Q: What does HSE06 on r2SCAN geometries give for an O atom (bonded to 2 In and 2 Zn; 3.58 Å from the defect) at interstitial H (charge -1; as a hydroxyl; nearest metals Ga at 2.4 Å, Zn at 2.5 Å, Zn at 2.6 Å, Ga at 2.8 Å and Ga at 3.0 Å) in amorphous indium gallium zinc oxide with an atomic ratio of In:Ga:Zn = 1:1:4 (remark: such values missed their lab check; a learned potential made the glass; it may ionize in a larger cell; metals trap two of the electrons, and in HSE06 such forms are almost never as stable as charge +1)?
A: The C_Q (e²qQ/h) of ¹⁷O is -2.89 MHz.

Task: estimate the LAK on r2SCAN geometries result for an O atom (bonded to 1 In, 1 Ga and 2 Zn; 3.45 Å from the defect) at interstitial H (charge -1; as a hydroxyl; nearest metals Ga at 2.5 Å, Ga at 2.6 Å, Zn at 2.7 Å, Zn at 2.7 Å and Zn at 3.0 Å) in amorphous In-Ga-Zn oxide (In:Ga:Zn = 2:1:2) (remark: such values missed their lab check; a learned potential made the glass; it may ionize in a larger cell; metals trap two of the electrons, and in HSE06 such forms are almost never as stable as charge +1; includes a lasting rearrangement of the glass).
Answer: C_Q (e²qQ/h) of ¹⁷O -1.45 MHz

Task: estimate the HSE06 on r2SCAN geometries result for an O atom (bonded to 3 In and 1 Zn at 1.91 to 2.25 Å) in amorphous indium gallium zinc oxide with an atomic ratio of In:Ga:Zn = 1:1:2 (pristine, quenched model 5) (remark: such values missed their lab check; a learned potential made the glass).
Answer: C_Q (e²qQ/h) of ¹⁷O -0.86 MHz

Task: estimate the r2SCAN result for an O atom (bonded to 3 In and 1 Zn; 2.70 Å from the defect) at an O vacancy holding two H (charge 0; as two H on metals; the missing O was bonded to 3 In and 1 Zn; nearest metals In at 2.1 Å, In at 2.2 Å, Zn at 2.3 Å, In at 3.1 Å and In at 3.2 Å) in amorphous indium gallium zinc oxide with an atomic ratio of In:Ga:Zn = 10:1:1 (remark: such values missed their lab check; a learned potential made the glass).
Answer: C_Q (e²qQ/h) of ¹⁷O 1.80 MHz and EFG asymmetry parameter η 0.32

Q: What does r2SCAN give for an O atom (bonded to 2 In and 1 Zn; to 2 In and 2 Zn without the defect; 2.21 Å from the defect) at interstitial H (charge +1; as a hydroxyl; nearest metals Zn at 2.3 Å, Zn at 2.5 Å, Zn at 2.5 Å, In at 2.6 Å and In at 2.7 Å) in amorphous indium gallium zinc oxide with an atomic ratio of In:Ga:Zn = 3:1:2 (remark: such values missed their lab check; a learned potential made the glass)?
A: The C_Q (e²qQ/h) of ¹⁷O is 4.15 MHz and the EFG asymmetry parameter η is 0.21.

Task: estimate the LAK on r2SCAN geometries result for an O atom (bonded to 1 In and 2 Zn; 3.96 Å from the defect) at interstitial H (charge -1; as a hydroxyl; nearest metals Zn at 2.4 Å, Zn at 2.5 Å, Zn at 2.6 Å, In at 3.1 Å and Ga at 3.3 Å) in low-density amorphous InGaZnO4 (5.24 g/cm³) (remark: such values missed their lab check; a learned potential made the glass; metals trap two of the electrons, and in HSE06 such forms are almost never as stable as charge +1; includes a lasting rearrangement of the glass).
Answer: C_Q (e²qQ/h) of ¹⁷O 4.55 MHz

Task: estimate the r2SCAN result for an O atom (bonded to 1 Ga and 3 Zn; 3.93 Å from the defect) at an O vacancy holding two H (charge +2; as one H on metal and a hydroxyl; the missing O was bonded to 2 In and 2 Ga; nearest metals Ga at 1.8 Å, Ga at 2.2 Å, In at 2.4 Å, In at 2.5 Å and Zn at 3.5 Å) in amorphous indium gallium zinc oxide with an atomic ratio of In:Ga:Zn = 4:2:3 (remark: such values missed their lab check; a learned potential made the glass).
Answer: C_Q (e²qQ/h) of ¹⁷O 4.36 MHz and EFG asymmetry parameter η 0.72

Q: What does LAK on r2SCAN geometries give for an O atom (bonded to 1 In and 2 Ga; to 1 In and 3 Ga without the defect; 3.27 Å from the defect) at interstitial H (charge +1; as a hydroxyl; nearest metals Ga at 2.6 Å, Zn at 2.6 Å, Ga at 2.6 Å, Ga at 2.9 Å and Ga at 3.3 Å) in amorphous indium gallium zinc oxide with an atomic ratio of In:Ga:Zn = 2:3:1 (remark: such values missed their lab check; a learned potential made the glass)?
A: The C_Q (e²qQ/h) of ¹⁷O is 4.53 MHz.

Q: What does HSE06 on r2SCAN geometries give for an O atom (bonded to 3 In; 2.97 Å from the defect) at interstitial H (charge -1; as a hydroxyl; nearest metals Zn at 2.3 Å, In at 2.6 Å, In at 2.8 Å, Zn at 2.9 Å and In at 2.9 Å) in amorphous indium gallium zinc oxide with an atomic ratio of In:Ga:Zn = 5:1:6 (remark: such values missed their lab check; a learned potential made the glass; it may ionize in a larger cell; metals trap two of the electrons, and in HSE06 such forms are almost never as stable as charge +1)?
A: The C_Q (e²qQ/h) of ¹⁷O is 3.23 MHz.

Task: estimate the HSE06 on r2SCAN geometries result for an O atom (bonded to 3 In and 1 Zn; 2.50 Å from the defect) at an O vacancy (charge +2; the missing O was bonded to 4 In; nearest metals In at 2.1 Å, In at 2.3 Å, In at 2.6 Å, In at 2.7 Å and Zn at 3.0 Å) in amorphous indium-zinc oxide (1:1 In:Zn) (remark: such values missed their lab check; a learned potential made the glass; includes a lasting rearrangement of the glass).
Answer: C_Q (e²qQ/h) of ¹⁷O 2.70 MHz

Task: estimate the LAK on r2SCAN geometries result for an O atom (bonded to 2 In and 2 Zn; 3.12 Å from the defect) at interstitial H (charge +1; as a hydroxyl; nearest metals In at 2.5 Å, In at 2.7 Å, Zn at 2.8 Å, In at 2.9 Å and In at 3.0 Å) in amorphous indium gallium zinc oxide with an atomic ratio of In:Ga:Zn = 5:1:3 (remark: such values missed their lab check; a learned potential made the glass; the sign means little, as η is near 1).
Answer: C_Q (e²qQ/h) of ¹⁷O 2.84 MHz

Q: What does LAK on r2SCAN geometries give for an O atom (bonded to 4 Zn at 1.94 to 2.28 Å) in amorphous indium-zinc oxide (1:3 In:Zn) (pristine, quenched model 4) (remark: such values missed their lab check; a learned potential made the glass)?
A: The C_Q (e²qQ/h) of ¹⁷O is 3.26 MHz.